r2SCAN+SOC gives YHfAl6 (space group P-6m2, hexagonal) a density of states within about 0.2 eV of the Fermi level of 0.251 states/eV per atom.
r2SCAN+rVV10 gives D022 VPd3 (shear strain of +1.5% between the [100] and [001] directions) a density of states within about 0.2 eV of the Fermi level of 0.809 states/eV per atom, a mean Fermi velocity of 3.340 10⁵ m/s, a spin polarisation near the Fermi level of 43.26 % and a largest spin moment on one atom of 1.445 μB.
HSE12+SOC predicts that Nb5V (space group Cmmm, orthorhombic) (remark: doubtful: it relaxed to a cell whose proportions differ from the given one's by over 8%) has a density of states within about 0.2 eV of the Fermi level of 1.006 states/eV per atom.
WC gives PdPt2Al3 (space group P4/mmm, tetragonal) a density of states within about 0.2 eV of the Fermi level of 0.312 states/eV per atom.